First-principles data

cubic Pb₂Si in Fm3̄m, No. 225; WC; volume: 28 Å³ per atom
tetragonal GaAl₄N₂P₃ in I4̄m2, No. 119, Hg substitutional on Al (site 1 of 2), 1 in 20; PBEsol (remark: doubtful); net spin magnetic moment per cell: 0.352 μ_B; largest on-site spin moment: 0.032 μ_B
Zr₂NbSe₆, two-dimensional crystal; MS0 (remark: doubtful); near-Fermi-level density of states (DOS, window half-width ≈ 0.4 eV): 0.422 states/eV per atom
tetragonal TiGaAl(001) slab in I4₁/amd, No. 141, 12.0 Å film; SG4; surface energy γ: 1.9 J/m^2
MoAl5 in P6322, Ir substituting for Al (site 2 of 3), 1 in 40; r2SCAN+SOC; energy of substitution: -0.1 eV
Hf2VN3 in P-3m1, Ta substituting for V, 1 in 4; PBEsol (remark: doubtful); energy of substitution: -0.2 eV
monoclinic Cd₅ZnO₆ in C2/m, No. 12; r2SCAN; lattice constant a: 5.679 Å; b: 9.861 Å; unit cell dimension c: 5.672 Å; ρ: 8.021 g/cm³; nearest-neighbor distance averaged over all atoms: 2.244 Å; lattice angle β of the conventional cell: 109.4 degrees
BaPdGa, (110) film, about 10 Å thick (on the ordered crystal's own axes), with Ca for the outermost Ba; WC; near-Fermi-level density of states (DOS, window half-width ≈ 0.2 eV): 0.602 states/eV per atom